| Compound | Symmetry | lab value | Theory | Result |
|---|---|---|---|---|
| ZnAs | Pbca | - | r2SCAN+rVV10 | density 6.08 g/cm^3; formation energy with respect to competing phases 7 meV atom⁻¹; cohesive energy 2.56 eV/atom |
| Sc₅B₄N₃ | P3̄m1 | - | r2SCAN meta-GGA | density 4.00 g/cm^3; formation energy with respect to competing phases 18 meV atom⁻¹; cohesive energy 6.46 eV/atom; density of states at the Fermi level 0.17 per eV per atom |
| PbDy₃B | Pm3̄m | - | GGA-PBEsol | density 9.58 g/cm^3; formation energy with respect to competing phases 83 meV atom⁻¹; density of states at the Fermi level 0.28 per eV per atom |
| AlZrNi₂ | Fm3̄m | - | r2SCAN meta-GGA | density 6.96 g/cm^3; formation energy with respect to competing phases 34 meV atom⁻¹; cohesive energy 5.24 eV/atom; density of states at the Fermi level 0.78 per eV per atom |
| MnF2 | Pca21 | MnF2 (P42/mnm): density = 3.891 g/cm³ (298 K) | r2SCAN+U | density 4.35 g/cm^3; formation energy with respect to competing phases 7 meV atom⁻¹ |
| NaPO₂F₂ | C2/c | - | r2SCAN+rVV10 | density 2.65 g/cm^3; formation energy with respect to competing phases 30 meV atom⁻¹; cohesive energy 4.68 eV/atom |
| Pd₁₂P₂H₅ | P4mm | - | r2SCAN meta-GGA | density 10.02 g/cm^3; formation energy with respect to competing phases 26 meV atom⁻¹; cohesive energy 3.81 eV/atom; density of states at the Fermi level 0.29 per eV per atom |
| Sc₃SiB₅ | R32 | - | r2SCAN+rVV10 | density 3.63 g/cm^3; formation energy with respect to competing phases 38 meV atom⁻¹; cohesive energy 6.26 eV/atom; density of states at the Fermi level 0.27 per eV per atom |
| ZnCuLi₄Si₂ | P4̄m2 | - | GGA-PBEsol | density 3.51 g/cm^3; formation energy with respect to competing phases -13 meV atom⁻¹; density of states at the Fermi level 0.19 per eV per atom |
| Cu₂Pb₄Se₃S₂ | C2/m | - | r2SCAN meta-GGA | density 7.47 g/cm^3; formation energy with respect to competing phases 44 meV atom⁻¹; cohesive energy 3.46 eV/atom |
| HgGaAlGeAs4 | P-421m | - | r2SCAN meta-GGA | density 5.80 g/cm^3; formation energy with respect to competing phases 35 meV atom⁻¹; cohesive energy 3.04 eV/atom |
| Ta₃B₂ | P4/mbm | density = 15 g/cm³ (X-ray) | r2SCAN meta-GGA | density 14.92 g/cm^3; formation energy with respect to competing phases -32 meV atom⁻¹; cohesive energy 7.99 eV/atom; density of states at the Fermi level 0.24 per eV per atom |
| ReDy₆O₁₂ | P2₁/c | - | r2SCAN meta-GGA | density 8.88 g/cm^3; formation energy with respect to competing phases 48 meV atom⁻¹ |
| Fe₃YCa₂O₉ | P2₁/c | - | r2SCAN+U | density 4.87 g/cm^3; formation energy with respect to competing phases -2 meV atom⁻¹ |
| MoNb₂Se | P4/nmm | - | GGA-PBEsol | density 8.50 g/cm^3; formation energy with respect to competing phases 99 meV atom⁻¹; density of states at the Fermi level 0.79 per eV per atom |
| Co₂BC | Amm2 | - | r2SCAN meta-GGA | density 7.51 g/cm^3; formation energy with respect to competing phases 374 meV atom⁻¹; cohesive energy 5.58 eV/atom; density of states at the Fermi level 0.30 per eV per atom |
| Nb₂Ba₅O₉ | I4/mmm | - | HSE06 hybrid DFT | density 6.35 g/cm^3; formation energy with respect to competing phases 45 meV atom⁻¹ |
| HgAg₂GeTe₄ | I4̄ | - | r2SCAN+rVV10 | density 6.55 g/cm^3; formation energy with respect to competing phases 7 meV atom⁻¹; cohesive energy 2.73 eV/atom |
| Ni₃Ge₂ | Cmcm | - | r2SCAN meta-GGA | density 8.76 g/cm^3; formation energy with respect to competing phases 25 meV atom⁻¹; cohesive energy 4.59 eV/atom; density of states at the Fermi level 0.35 per eV per atom |
| ordered Ba₄In₀.₅Ga₀.₅Sb₃O₁₂ | I4̄m2 | - | r2SCAN+rVV10 | density 6.92 g/cm^3; formation energy with respect to competing phases 20 meV atom⁻¹; cohesive energy 5.07 eV/atom |
| SO₂ | Aea2 | SO2 (phase not stated): density = 1.9 g/cm³ | r2SCAN+rVV10 | density 2.09 g/cm^3; formation energy with respect to competing phases -32 meV atom⁻¹; cohesive energy 3.99 eV/atom |
| Mg6CuAg2In2Al | P4/mmm | - | r2SCAN meta-GGA | density 4.89 g/cm^3; formation energy with respect to competing phases 68 meV atom⁻¹; cohesive energy 2.47 eV/atom; density of states at the Fermi level 0.31 per eV per atom |
| TaO₂Br | P4/mmm | - | r2SCAN meta-GGA | density 5.81 g/cm^3; formation energy with respect to competing phases 25 meV atom⁻¹; cohesive energy 6.22 eV/atom |
| AlYH₆ | R3̄m | - | r2SCAN+rVV10 | density 3.03 g/cm^3; formation energy with respect to competing phases 34 meV atom⁻¹; cohesive energy 3.14 eV/atom |
| ZnNi₃Y₄ | Pmm2 | - | r2SCAN meta-GGA | density 5.95 g/cm^3; formation energy with respect to competing phases 14 meV atom⁻¹; cohesive energy 4.35 eV/atom; density of states at the Fermi level 0.68 per eV per atom |
| W₃SbO₁₄N | R3̄m | - | r2SCAN+U | density 5.56 g/cm^3; formation energy with respect to competing phases 54 meV atom⁻¹ |
| BiPb₄Nb₃Te₂ | P4/mmm | - | r2SCAN+rVV10 | density 9.73 g/cm^3; formation energy with respect to competing phases 70 meV atom⁻¹; cohesive energy 4.18 eV/atom; density of states at the Fermi level 0.62 per eV per atom |
| Mg2ZrN2 | P-3m1 | - | r2SCAN+rVV10 | density 4.10 g/cm^3; formation energy with respect to competing phases 97 meV atom⁻¹; cohesive energy 5.08 eV/atom; density of states at the Fermi level 0.24 per eV per atom |
| Hf2Co3InSn | R3m | - | r2SCAN meta-GGA | density 10.92 g/cm^3; formation energy with respect to competing phases 48 meV atom⁻¹; cohesive energy 4.97 eV/atom; density of states at the Fermi level 0.32 per eV per atom |
| FeMnO₂ | I4̄2d | - | r2SCAN+U | density 4.64 g/cm^3; formation energy with respect to competing phases 58 meV atom⁻¹ |
| AgGeS | P3̄m1 | - | HSEsol | density 5.36 g/cm^3; formation energy with respect to competing phases 87 meV atom⁻¹ |
| Gd2Si3O9 | P63/mcm | - | r2SCAN meta-GGA | density 4.70 g/cm^3; formation energy with respect to competing phases 39 meV atom⁻¹; cohesive energy 6.72 eV/atom |